Formula & Space group & System & Theory & Remark & Result \\
\hline
Pd5Au2Zn2 & C2/m & (100) surface, 11.2 Å film & optB86b-vdW & - & D(E) averaged from about 0.2 eV below to about 0.2 eV above E$_F$ 0.532 states/eV per atom \\
Mo$_4$TaTi & Cmmm & (010) face, 4.8 Å thick film & DFT-HSE06 & doubtful & D(E) averaged from about 0.2 eV below to about 0.2 eV above E$_F$ 1.276 states/eV per atom \\
Al$_2$CoTa & P4/mmm & (110) face, 6.0 Å thick film & DFT-HSE06 & - & D(E) averaged from about 0.2 eV below to about 0.2 eV above E$_F$ 0.297 states/eV per atom; max. atomic spin moment m$_s$ 1.704 Bohr magnetons \\
Au$_3$V & P4/nmm & (100) face, 6.2 Å thick film & DFT-r2SCAN & - & D(E) averaged from about 0.2 eV below to about 0.2 eV above E$_F$ 0.524 states/eV per atom \\
FeNi$_2$Pt & I$\bar{4}$m2 & (100) face, 3.6 Å thick film & DFT-PBEsol & - & D(E) averaged from about 0.2 eV below to about 0.2 eV above E$_F$ 1.133 states/eV per atom; spin polarization near the Fermi level -64.76 %; max. atomic spin moment m$_s$ 3.091 Bohr magnetons \\
Rh$_3$ScY$_2$ & - & (010)-oriented film, roughly 14 Å in thickness, corresponding to a {110} face of the cubic parent & DFT (LDA) & doubtful & D(E) averaged from about 0.2 eV below to about 0.2 eV above E$_F$ 0.602 states/eV per atom \\
MnFeSn4 & I422 & - & TM & - & D(E) averaged from about 0.2 eV below to about 0.2 eV above E$_F$ 0.587 states/eV per atom; spin polarization near the Fermi level -28.33 %; max. atomic spin moment m$_s$ 2.325 Bohr magnetons \\
La2Y4Sn3O2 & I4/mmm & (101) surface, 13.7 Å film & DFT-HSE06 & - & D(E) averaged from about 0.2 eV below to about 0.2 eV above E$_F$ 0.448 states/eV per atom \\
Ni3P & - & (001) film, about 10 Å thick, with Co for the outermost Ni & HISS & - & D(E) averaged from about 0.2 eV below to about 0.2 eV above E$_F$ 0.220 states/eV per atom; spin polarization near the Fermi level 7.26 %; max. atomic spin moment m$_s$ 1.850 Bohr magnetons \\
C$_2$Hf$_3$Sn$_2$Zr & P3m1 & (11$\bar{2}$0) face, 8.3 Å thick film & HISS & - & D(E) averaged from about 0.2 eV below to about 0.2 eV above E$_F$ 0.391 states/eV per atom \\
AlCoNiRu & - & (100)-oriented film, roughly 7 Å in thickness, outermost Al sites occupied by Pt & DFT-HSE06 & - & D(E) averaged from about 0.2 eV below to about 0.2 eV above E$_F$ 0.271 states/eV per atom; spin polarization near the Fermi level -21.27 %; max. atomic spin moment m$_s$ 2.243 Bohr magnetons \\
HfOTi$_2$ & Cmmm & (100) face, 6.9 Å thick film & DFT-HSE06 & - & D(E) averaged from about 0.2 eV below to about 0.2 eV above E$_F$ 0.517 states/eV per atom \\
Al$_3$Pt$_2$Rh & P4/mmm & (110) face, 8.2 Å thick film & DFT-HSE06 & - & D(E) averaged from about 0.2 eV below to about 0.2 eV above E$_F$ 0.274 states/eV per atom \\
Co$_3$La$_3$Sb & P6$_3$/m & (0001) face, 8.5 Å thick film & DFT-r2SCAN & - & D(E) averaged from about 0.2 eV below to about 0.2 eV above E$_F$ 0.557 states/eV per atom; spin polarization near the Fermi level -24.86 %; max. atomic spin moment m$_s$ 0.590 Bohr magnetons \\
Pd5BiSe2 & I4/mmm & sheet, 3 layers & r2SCAN+SOC & - & D(E) averaged from about 0.2 eV below to about 0.2 eV above E$_F$ 0.545 states/eV per atom \\
GeSi$_2$Ti$_3$Zr$_3$ & P$\bar{6}$2m & - & WC & - & D(E) averaged from about 0.2 eV below to about 0.2 eV above E$_F$ 0.689 states/eV per atom \\
orthorhombic Np & - & (001) face, 3.5 Å thick film & LDA+SOC & - & D(E) averaged from about 0.2 eV below to about 0.2 eV above E$_F$ 4.745 states/eV per atom \\
Pd5Zn4Al & P4/mmm & (110) surface, 8.8 Å film & DFT-PBEsol & doubtful & D(E) averaged from about 0.2 eV below to about 0.2 eV above E$_F$ 0.280 states/eV per atom \\
AgAu$_4$Ni & P4/mmm & (101) face, 11.1 Å thick film & mBEEF & - & D(E) averaged from about 0.2 eV below to about 0.2 eV above E$_F$ 0.654 states/eV per atom \\
Sc$_3$Te$_4$ & C2/m & - & DFT-r2SCAN & - & D(E) averaged from about 0.2 eV below to about 0.2 eV above E$_F$ 0.499 states/eV per atom \\
AlBaGa$_3$ & I4mm & (100) face, 6.8 Å thick film & N12 & - & D(E) averaged from about 0.2 eV below to about 0.2 eV above E$_F$ 0.572 states/eV per atom \\
AuMg$_4$PtRh$_2$ & R$\bar{3}$m & (10$\bar{1}$0) face, 3.8 Å thick film & DFT-PBEsol & doubtful & D(E) averaged from about 0.2 eV below to about 0.2 eV above E$_F$ 0.500 states/eV per atom \\
V$_3$W & Fm$\bar{3}$m & (110) face, 10.6 Å thick film & DFT-r2SCAN & - & D(E) averaged from about 0.2 eV below to about 0.2 eV above E$_F$ 1.237 states/eV per atom \\
IrNb$_2$S$_6$ & C2/m & two-dimensional structure, 2 layers thick & r2SCAN+D3(BJ) & - & D(E) averaged from about 0.2 eV below to about 0.2 eV above E$_F$ 0.152 states/eV per atom \\